Simulation summary

PBEsol+DMFT at 600 K gives tetragonal Sr3Fe2O4Cl2 (space group I4/mmm) a proportion of states on the magnetic ions at that gap's poorer edge of 77 %.
r²SCAN+rVV10 predicts that orthorhombic KMnHO (space group Cmce) has a ΔH_f of -1.12 eV/atom.
an optimally tuned hybrid (PBE-based) predicts that Ag2TeCl6 (space group P-31m) has a tuned SR EXX fraction of 34.8 % and a spread of the Wannier function used for tuning of 1.65 Å².
GGA-PBE predicts that LuPtSi (space group P-62m) has a ΔH_f of -1.10 eV/atom.